{"formula": "MgZrCuZn", "sg": "F-43m", "xc": "HSE06 hybrid DFT", "formation energy [eV per atom]": -0.20}
{"formula": "CsLuSTe", "sg": "R3m, #160", "xc": "DFT (PBEsol)", "formation energy [eV per atom]": -1.55}
{"formula": "Y3PdZn2", "sg": "P4/mmm", "xc": "TPSS", "remark": "doubtful: it includes the strain energy of another functional's geometry", "formation energy [eV per atom]": -0.52}
{"formula": "RbCsO₆", "sg": "Cmmm, #65", "xc": "MACE-MPA-0 (machine-learned potential)", "remark": "doubtful: it relaxed to a cell whose proportions differ from the given one's by over 8%", "formation energy [eV per atom]": -0.87}
{"formula": "SrPbFeTaO₆", "sg": "F4̄3m, #216", "xc": "vdW-DF", "remark": "not the ground state; doubtful: it includes the strain energy of another functional's geometry", "formation energy [eV per atom]": -2.44}
{"formula": "ZrTiAs₂", "sg": "R3̄m, #166", "xc": "DFT-LDA", "formation energy [eV per atom]": -1.05}
{"formula": "Hf₂NSe", "sg": "P6₃/mmc, #194", "xc": "DFT (PBEsol)", "formation energy [eV per atom]": -1.46}
{"formula": "La₂Rh", "sg": "R3̄m, #166", "xc": "HSE06 hybrid DFT", "remark": "doubtful: it relaxed to a cell whose proportions differ from the given one's by over 8%", "formation energy [eV per atom]": -0.69}